Calculated properties

- CsSrAsBr$_{6}$ [#149]: r2SCAN+rVV10 shifted to the HSE06 gap RI (long-wavelength limit) 1.91, ε$_{inf}$ 3.65, refractive index at a wavelength of 589 nm 2.00, optical birefringence (λ → ∞) 0.007, birefringence at a wavelength of 589 nm 0.011, Abbe coefficient 13
- CsY(SeO$_{4}$)$_{2}$ [#147]: r2SCAN meta-GGA valence-band separation E$_{v1}$ − E$_{v2}$ 0.00 eV
- Er$_{5}$Sb$_{3}$ [#62]: r2SCAN+rVV10 Er 5d contribution to N(E$_{F}$) in states per eV per Er atom 0.88, Sb 5s contribution to N(E$_{F}$) in states per eV per Sb atom 0.008, Sb 5p contribution to N(E$_{F}$) in states per eV per Sb atom 0.083
- TlAgICl [#156]: HSE06 hybrid DFT calculated bandgap energy 3.14 eV
- HfCoIrGa [#216]: r2SCAN meta-GGA average QTAIM charge of Hf 1.67 e, average QTAIM charge of Co -0.23 e, average QTAIM charge of Ir -1.77 e, average QTAIM charge of Ga 0.33 e
- Cs$_{3}$U$_{2}$SCl$_{10}$ [#139]: r2SCAN+U m(U) 1.54 Bohr magnetons, m(S) -0.12 Bohr magnetons
- Mg$_{3}$CrN$_{4}$ [#31]: r2SCAN meta-GGA hole effective mass along [100] 1.5 m_e, hole eff. mass (c direction) 1.9 m_e, hole mass along the b-axis 2.1 m_e
- Sc$_{6}$RhPd$_{2}$ [#71]: r2SCAN meta-GGA average QTAIM charge of Sc 1.18 e, average QTAIM charge of Rh -3.06 e, average QTAIM charge of Pd -2.00 e
- AgPtSbS$_{3}$ [#19]: r2SCAN meta-GGA hole mass along the b-axis 0.70 m_e, hole eff. mass (c direction) 1.0 m_e, hole effective mass along [100] 4.0 m_e
- NaNiAlF$_{6}$ [#102]: r2SCAN+U average QTAIM charge of Na 0.90 e, average QTAIM charge of Ni 1.53 e, average QTAIM charge of Al 2.64 e, average QTAIM charge of F -0.84 e
- PbGa$_{2}$Br$_{8}$ [#12]: r2SCAN shifted to the HSE06 gap + spin-orbit coupling RI (long-wavelength limit) 1.94, ε$_{inf}$ 3.75, refractive index at a wavelength of 589 nm 2.00, optical birefringence (λ → ∞) 0.107, birefringence at a wavelength of 589 nm 0.125, Abbe coefficient 18
- NiAs-type IrSn, 119Sn Mössbauer spectrum: r2SCAN meta-GGA Sn isomer shift δ (vs. CaSnO$_{3}$ or SnO$_{2}$) 1.58 mm/s, Sn quadrupole splitting -0.49 mm/s, EFG tensor eigenvalue V$_{zz}$ for Sn 5.92 ×10²¹ V/m², Sn-site field-gradient asymmetry parameter 0.00